Task: estimate the MACE-MPA-0+D3(BJ) (machine-learned potential) result for MgCd4Te5 (R3m).
Answer: ΔE_f -0.44 eV/atom

Q: What does r²SCAN+D3(BJ) give for CdZn4Se4Te (Imm2) (remark: doubtful: it includes the strain energy of another functional's geometry)?
A: The ΔE_f is -0.73 eV/atom.

Task: estimate the HSE06 result for CdZn2HgSTe3 (Amm2).
Answer: ΔE_f -0.54 eV/atom

Q: What does HSE06 give for MoPtNi2 (I-4m2) (remark: doubtful: it includes the strain energy of another functional's geometry)?
A: The ΔE_f is -0.10 eV/atom.

Q: What does r²SCAN+rVV10 give for NbVRu2 (P4/mmm)?
A: The ΔE_f is -0.30 eV/atom.

Task: estimate the PBEsol result for GaB4P4Sb (I-4).
Answer: ΔE_f -0.18 eV/atom

Task: estimate the rev-vdW-DF2 result for an isolated sheet of TiSn4S8Se2 (C2/m) (1 layer thick).
Answer: ΔE_f -0.55 eV/atom

Q: What does PET-OMat-S (machine-learned potential) give for Ba2ZnAsSb (Cmc21)?
A: The ΔE_f is -0.86 eV/atom.

Q: What does LDA give for Ba3CaSn2Sb4 (C2) (remark: doubtful: it includes the strain energy of another functional's geometry)?
A: The ΔE_f is -0.85 eV/atom.

Q: What does PBEsol give for Y3LuNi16Cd4 (P-43m)?
A: The ΔE_f is -0.37 eV/atom.

Task: estimate the r2SCAN result for Y2FeCo3 (P63/mmc) (remark: doubtful: it includes the strain energy of another functional's geometry).
Answer: ΔE_f -0.07 eV/atom

Q: What does HSE06 give for Cs2PbGeSb2 (Cm)?
A: The ΔE_f is -0.30 eV/atom.